1. LaFe4B4 (P4_2/n, tetragonal): r²SCAN 2p-projected electron count per B site in the occupied bands 2.6, centre of gravity of the occupied B 2p states with respect to the Fermi energy -4.11 eV
2. Sr2MnSnCl8 (P2/m, monoclinic): r2SCAN+U+rVV10 3d-projected electron count per Mn site in the occupied bands 5.2, occupied Mn 3d band centre relative to the VBM -3.11 eV, 5s-projected electron count per Sn site in the occupied bands 2.0, occupied Sn 5s band centre relative to the VBM -4.42 eV, 5p-projected electron count per Sn site in the occupied bands 1.3, 3p-projected electron count per Cl site in the occupied bands 5.7
3. KScTe2O8 (C2/c, monoclinic): r²SCAN 5p-projected electron count per Te site in the occupied bands 1.3, occupied Te 5p band centre relative to the VBM -5.34 eV, 2p-projected electron count per O site in the occupied bands 5.0, occupied O 2p band centre relative to the VBM -2.26 eV
4. CsNbO(SO4)2 (Pnma, orthorhombic): r²SCAN 2p-projected electron count per O site in the occupied bands 4.8, occupied O 2p band centre relative to the VBM -2.69 eV
5. RbAgThCl6 (P-31c, trigonal): r2SCAN+rVV10 4p-projected electron count per Rb site in the occupied bands 6.0, occupied Rb 4p band centre relative to the VBM -9.30 eV, 4d-projected electron count per Ag site in the occupied bands 9.9, occupied Ag 4d band centre relative to the VBM -1.40 eV, 6d-projected electron count per Th site in the occupied bands 2.0, 5f-projected electron count per Th site in the occupied bands 0.6
6. indium borate (InBO3) (Pnma, orthorhombic): r²SCAN 2p-projected electron count per O site in the occupied bands 4.9, occupied O 2p band centre relative to the VBM -2.86 eV
7. Rb5Au2OCl (Immm, orthorhombic): r2SCAN+rVV10 3p-projected electron count per Cl site in the occupied bands 5.8, occupied Cl 3p band centre relative to the VBM -4.11 eV
8. Ta4Mo3 (I4/mmm): r²SCAN 5d-projected electron count per Ta site in the occupied bands 3.9, centre of gravity of the occupied Ta 5d states with respect to the Fermi energy -1.95 eV, 4d-projected electron count per Mo site in the occupied bands 5.3, centre of gravity of the occupied Mo 4d states with respect to the Fermi energy -1.93 eV
9. CuAuGa (P4_2/mmc, tetragonal): r²SCAN 3d-projected electron count per Cu site in the occupied bands 9.7, centre of gravity of the occupied Cu 3d states with respect to the Fermi energy -3.42 eV, 5d-projected electron count per Au site in the occupied bands 9.6, centre of gravity of the occupied Au 5d states with respect to the Fermi energy -4.83 eV, 4s-projected electron count per Ga site in the occupied bands 1.4, centre of gravity of the occupied Ga 4s states with respect to the Fermi energy -6.45 eV
10. Na2AgNiBr6 (P1, triclinic): r2SCAN+U+rVV10 4d-projected electron count per Ag site in the occupied bands 9.7, occupied Ag 4d band centre relative to the VBM -3.18 eV, 3d-projected electron count per Ni site in the occupied bands 8.3, occupied Ni 3d band centre relative to the VBM -3.58 eV, 4p-projected electron count per Br site in the occupied bands 5.5, occupied Br 4p band centre relative to the VBM -1.76 eV
11. CeYbSe3 (Cmcm, orthorhombic): r2SCAN+rVV10 4p-projected electron count per Se site in the occupied bands 4.5, centre of gravity of the occupied Se 4p states with respect to the Fermi energy -2.30 eV
12. TlCeAlSe4 (P2_1/m, monoclinic): r2SCAN+rVV10 6s-projected electron count per Tl site in the occupied bands 1.9, occupied Tl 6s band centre relative to the VBM -4.47 eV, 6p-projected electron count per Tl site in the occupied bands 0.8, 5d-projected electron count per Ce site in the occupied bands 2.0, 4f-projected electron count per Ce site in the occupied bands 1.0, occupied Ce 4f band centre relative to the VBM -1.17 eV
13. La2Mg16Al (R3m): r²SCAN 5d-projected electron count per La site in the occupied bands 3.1, centre of gravity of the occupied La 5d states with respect to the Fermi energy -1.27 eV, 4f-projected electron count per La site in the occupied bands 0.1, centre of gravity of the occupied La 4f states with respect to the Fermi energy -0.84 eV, 3p-projected electron count per Al site in the occupied bands 3.5, centre of gravity of the occupied Al 3p states with respect to the Fermi energy -2.15 eV
14. Y2Zr3Rh2 (C2/m, monoclinic): r²SCAN 4d-projected electron count per Y site in the occupied bands 2.0, centre of gravity of the occupied Y 4d states with respect to the Fermi energy -1.53 eV, 4d-projected electron count per Zr site in the occupied bands 3.0, centre of gravity of the occupied Zr 4d states with respect to the Fermi energy -1.94 eV, 4d-projected electron count per Rh site in the occupied bands 8.3, centre of gravity of the occupied Rh 4d states with respect to the Fermi energy -3.15 eV
15. C19H19NO (Cc): r2SCAN+rVV10 2p-projected electron count per C site in the occupied bands 2.9, occupied C 2p band centre relative to the VBM -4.64 eV, 1s-projected electron count per H site in the occupied bands 0.7, occupied H 1s band centre relative to the VBM -5.33 eV, 2p-projected electron count per O site in the occupied bands 4.4, occupied O 2p band centre relative to the VBM -4.56 eV
16. C11H8FeN4O7 (P-1, triclinic): r2SCAN+rVV10 3d-projected electron count per Fe site in the occupied bands 6.1, occupied Fe 3d band centre relative to the VBM -3.65 eV, 2p-projected electron count per C site in the occupied bands 2.3, occupied C 2p band centre relative to the VBM -6.93 eV, 2p-projected electron count per O site in the occupied bands 4.9, occupied O 2p band centre relative to the VBM -5.88 eV
17. Sc2Sn3Bi (I4_1/amd, tetragonal): r²SCAN 6s-projected electron count per Bi site in the occupied bands 1.7, centre of gravity of the occupied Bi 6s states with respect to the Fermi energy -11.14 eV, 6p-projected electron count per Bi site in the occupied bands 3.3, centre of gravity of the occupied Bi 6p states with respect to the Fermi energy -3.37 eV
18. TaNi12Ge3 (P4/mmm, tetragonal): r²SCAN 5d-projected electron count per Ta site in the occupied bands 4.1, centre of gravity of the occupied Ta 5d states with respect to the Fermi energy -3.98 eV, 3d-projected electron count per Ni site in the occupied bands 8.9, centre of gravity of the occupied Ni 3d states with respect to the Fermi energy -2.28 eV, 4s-projected electron count per Ge site in the occupied bands 1.5, centre of gravity of the occupied Ge 4s states with respect to the Fermi energy -10.03 eV
19. Sc3Si2 (P4/mbm, tetragonal): r²SCAN 3d-projected electron count per Sc site in the occupied bands 1.9, centre of gravity of the occupied Sc 3d states with respect to the Fermi energy -1.60 eV, 3p-projected electron count per Si site in the occupied bands 3.3, centre of gravity of the occupied Si 3p states with respect to the Fermi energy -2.73 eV
20. La2Pt6GaSi (Pmmn, orthorhombic): r²SCAN 5d-projected electron count per La site in the occupied bands 1.9, centre of gravity of the occupied La 5d states with respect to the Fermi energy -3.37 eV, 4f-projected electron count per La site in the occupied bands 0.2, centre of gravity of the occupied La 4f states with respect to the Fermi energy -2.68 eV, 5d-projected electron count per Pt site in the occupied bands 9.0, centre of gravity of the occupied Pt 5d states with respect to the Fermi energy -3.63 eV
21. C9H20Br4ClN (I-4, tetragonal): r2SCAN+rVV10 4p-projected electron count per Br site in the occupied bands 5.0, occupied Br 4p band centre relative to the VBM -2.05 eV, 3p-projected electron count per Cl site in the occupied bands 5.6, occupied Cl 3p band centre relative to the VBM -0.51 eV
22. VRh2Zn (Fm-3m): r²SCAN 3d-projected electron count per V site in the occupied bands 3.8, centre of gravity of the occupied V 3d states with respect to the Fermi energy -2.64 eV, 4d-projected electron count per Rh site in the occupied bands 8.4, centre of gravity of the occupied Rh 4d states with respect to the Fermi energy -3.25 eV, 3d-projected electron count per Zn site in the occupied bands 10, centre of gravity of the occupied Zn 3d states with respect to the Fermi energy -7.45 eV
23. Na3PoS2 (Ibam): r2SCAN+rVV10 6p-projected electron count per Po site in the occupied bands 3.9, centre of gravity of the occupied Po 6p states with respect to the Fermi energy -2.24 eV, 3p-projected electron count per S site in the occupied bands 5.1, centre of gravity of the occupied S 3p states with respect to the Fermi energy -1.50 eV
24. CsK2BSe3 (Pmmn): r2SCAN+rVV10 5p-projected electron count per Cs site in the occupied bands 6.0, occupied Cs 5p band centre relative to the VBM -8.59 eV, 3p-projected electron count per K site in the occupied bands 6.0, occupied K 3p band centre relative to the VBM -13.76 eV, 2p-projected electron count per B site in the occupied bands 2.3, 4p-projected electron count per Se site in the occupied bands 4.9